DFT results

- amorphous SiO2 film surface with an areal OH density of 4.1/nm², (cyclopentadienyl)tris(dimethylamido)hafnium adsorbed on a full inhibitor layer of trimethoxy(phenyl)silane (bound by SiPh(OMe)3 + H* → SiC8H11O2* + CH4O; 2.1 per nm²), less one molecule per cell,, 1.45 nm² supercell: transition-state theory on r2SCAN+rVV10 (remark: not checked against measurements; one patch of a glass that a learned potential made; the reference layer relaxed to a lower form; the slab has a lower form; with estimated vibrations) kB T² d ln k_des/dT for molecular desorption at 250 °C 0.97 eV, log10 of the prefactor of molecular desorption in s⁻¹ at 250 °C 19.1, log10(k_des/s⁻¹) for molecular desorption at 150 °C 7.5, log10(k_des/s⁻¹) for molecular desorption at 250 °C 9.7, log10(k_des/s⁻¹) for molecular desorption at 350 °C 11.2
- clean tungsten (110) surface, (dimethylamino)dimethyl(octyl)silane adsorbed, 1.48 nm² supercell: transition-state theory on optB88-vdW//r2SCAN+rVV10 (remark: not checked against measurements; crowded by its periodic images) kB T² d ln k_des/dT for molecular desorption at 250 °C 2.11 eV, log10(k_des/s⁻¹) for molecular desorption at 150 °C -3.5, log10(k_des/s⁻¹) for molecular desorption at 250 °C 1.3, log10(k_des/s⁻¹) for molecular desorption at 350 °C 4.5, log10(k_des/s⁻¹) for molecular desorption at 450 °C 6.8
- clean copper (111) surface, RuO4 adsorbed on a full inhibitor layer of (dimethylamino)dimethyl(octyl)silane (bound by SiMe2(nOct)(NMe2) → SiC12H28N* + ½ H2; 1.3 per nm²), 1.48 nm² supercell: transition-state theory on rev-vdW-DF2//r2SCAN+rVV10 (remark: not checked against measurements; with estimated vibrations) kB T² d ln k_des/dT for molecular desorption at 250 °C 2.88 eV, log10(k_des/s⁻¹) for molecular desorption at 150 °C -17.3, log10(k_des/s⁻¹) for molecular desorption at 250 °C -10.7, log10(k_des/s⁻¹) for molecular desorption at 350 °C -6.3
- OH/NH-covered β-Si3N4(0001), with 6.0 OH nm⁻² and 6.0 NH nm⁻², ethanol adsorbed, 1.50 nm² supercell: transition-state theory on ωB97M-V//r2SCAN+rVV10 (remark: not checked against measurements; the slab has a lower form) kB T² d ln k_des/dT for molecular desorption at 250 °C 0.65 eV, log10(k_des/s⁻¹) for molecular desorption at 150 °C 8.9, log10(k_des/s⁻¹) for molecular desorption at 250 °C 10.4, log10(k_des/s⁻¹) for molecular desorption at 350 °C 11.4, log10(k_des/s⁻¹) for molecular desorption at 450 °C 12.1